Computed values

At the r2SCAN level, GaGeMg₂Sr [I4mm] shows an electrons per atom (filled shells, Ga 4s) of 1.5, a band centre from the Fermi level (filled shells, Ga 4s) of -6.37 eV, an electrons per atom (filled shells, Ga 4p) of 3.3, a band centre from the Fermi level (filled shells, Ga 4p) of -2.02 eV, an electrons per atom (filled shells, Ge 4s) of 1.6 and a band centre from the Fermi level (filled shells, Ge 4s) of -8.60 eV.
At the r²SCAN+U level, CsCuAlF6 [Imma] shows an electrons per atom (filled shells, F 2p) of 5.7 and a band centre from the valence band top (filled shells, F 2p) of -3.06 eV.
At the r2SCAN level, NbAu2Zn [P4/mmm] shows an electrons per atom (filled shells, Nb 4d) of 4.4, a band centre from the Fermi level (filled shells, Nb 4d) of -2.26 eV, an electrons per atom (filled shells, Au 5d) of 9.6, a band centre from the Fermi level (filled shells, Au 5d) of -5.19 eV, an electrons per atom (filled shells, Zn 3d) of 10 and a band centre from the Fermi level (filled shells, Zn 3d) of -7.80 eV.
According to r2SCAN, Pd2PtGe [P4/mmm] has an electrons per atom (filled shells, Pd 4d) of 9.3, a band centre from the Fermi level (filled shells, Pd 4d) of -3.12 eV, an electrons per atom (filled shells, Pt 5d) of 9.0, a band centre from the Fermi level (filled shells, Pt 5d) of -3.37 eV, an electrons per atom (filled shells, Ge 4s) of 1.5 and a band centre from the Fermi level (filled shells, Ge 4s) of -8.86 eV.
According to r2SCAN, In₈Ir₂Sr [Pbam] has an electrons per atom (filled shells, Ir 5d) of 8.2, a band centre from the Fermi level (filled shells, Ir 5d) of -2.94 eV, an electrons per atom (filled shells, In 5s) of 1.1, a band centre from the Fermi level (filled shells, In 5s) of -6.01 eV, an electrons per atom (filled shells, In 5p) of 2.1 and a band centre from the Fermi level (filled shells, In 5p) of -3.64 eV.
At the r²SCAN+rVV10 level, C6H13NO4 [P2/c] shows an electrons per atom (filled shells, N 2p) of 3.7 and a band centre from the valence band top (filled shells, N 2p) of -6.86 eV.
At the r²SCAN+rVV10 level, Cs₂GeSSe₂ [C2/m] shows an electrons per atom (filled shells, Cs 5p) of 6.0, a band centre from the valence band top (filled shells, Cs 5p) of -7.68 eV, an electrons per atom (filled shells, Ge 4s) of 1.2, a band centre from the valence band top (filled shells, Ge 4s) of -9.31 eV, an electrons per atom (filled shells, Ge 4p) of 2.2 and an electrons per atom (filled shells, Se 4p) of 4.9.
According to r²SCAN+U, BCrLiO₃ [P1̄] has an electrons per atom (filled shells, Cr 3d) of 4.4, a band centre from the valence band top (filled shells, Cr 3d) of -1.59 eV, an electrons per atom (filled shells, B 2p) of 1.0, a band centre from the valence band top (filled shells, B 2p) of -6.99 eV, an electrons per atom (filled shells, O 2p) of 5.1 and a band centre from the valence band top (filled shells, O 2p) of -5.30 eV.
According to r²SCAN+rVV10, C₁₃H₁₂FNO₄ [P1̄] has an electrons per atom (filled shells, N 2p) of 3.3, a band centre from the valence band top (filled shells, N 2p) of -6.29 eV, an electrons per atom (filled shells, F 2p) of 5.3 and a band centre from the valence band top (filled shells, F 2p) of -5.93 eV.
At the r²SCAN+rVV10 level, Ge₃PtTe₄Y₈ [R3̄m] shows an electrons per atom (filled shells, Ge 4p) of 3.3, a band centre from the Fermi level (filled shells, Ge 4p) of -1.67 eV, an electrons per atom (filled shells, Te 5s) of 1.7, a band centre from the Fermi level (filled shells, Te 5s) of -12.08 eV, an electrons per atom (filled shells, Te 5p) of 4.6 and a band centre from the Fermi level (filled shells, Te 5p) of -3.71 eV.
At the r2SCAN level, Mg3AuZn [Imma] shows an electrons per atom (filled shells, Au 5d) of 9.8, a band centre from the Fermi level (filled shells, Au 5d) of -5.19 eV, an electrons per atom (filled shells, Zn 3d) of 10 and a band centre from the Fermi level (filled shells, Zn 3d) of -7.55 eV.
At the r2SCAN level, Hf2Ni3Cu2 [C2/m] shows an electrons per atom (filled shells, Hf 5d) of 3.2, a band centre from the Fermi level (filled shells, Hf 5d) of -2.81 eV, an electrons per atom (filled shells, Ni 3d) of 8.9, a band centre from the Fermi level (filled shells, Ni 3d) of -2.24 eV, an electrons per atom (filled shells, Cu 3d) of 9.7 and a band centre from the Fermi level (filled shells, Cu 3d) of -3.46 eV.
According to r2SCAN, Hf₃N₆ScZr₂ [C2/m] has an electrons per atom (filled shells, Sc 3d) of 1.6, a band centre from the Fermi level (filled shells, Sc 3d) of -4.25 eV, an electrons per atom (filled shells, Hf 5d) of 2.3, a band centre from the Fermi level (filled shells, Hf 5d) of -4.92 eV, an electrons per atom (filled shells, Zr 4d) of 2.5 and a band centre from the Fermi level (filled shells, Zr 4d) of -4.09 eV.
According to r2SCAN, La2AgAl4Ge3 [P-4m2] has an electrons per atom (filled shells, La 5d) of 2.3, a band centre from the Fermi level (filled shells, La 5d) of -2.53 eV, an electrons per atom (filled shells, La 4f) of 0.2, a band centre from the Fermi level (filled shells, La 4f) of -1.56 eV, an electrons per atom (filled shells, Ag 4d) of 9.7 and a band centre from the Fermi level (filled shells, Ag 4d) of -5.91 eV.
According to r2SCAN, GeIrSn₂Sr [I4mm] has an electrons per atom (filled shells, Ge 4s) of 1.6, a band centre from the Fermi level (filled shells, Ge 4s) of -8.39 eV, an electrons per atom (filled shells, Ge 4p) of 3.0 and a band centre from the Fermi level (filled shells, Ge 4p) of -2.87 eV.
At the r2SCAN level, TiCo4Ga3 [I4/mmm] shows an electrons per atom (filled shells, Ti 3d) of 2.9, a band centre from the Fermi level (filled shells, Ti 3d) of -2.57 eV, an electrons per atom (filled shells, Co 3d) of 7.9, a band centre from the Fermi level (filled shells, Co 3d) of -2.15 eV, an electrons per atom (filled shells, Ga 4s) of 1.1 and a band centre from the Fermi level (filled shells, Ga 4s) of -7.77 eV.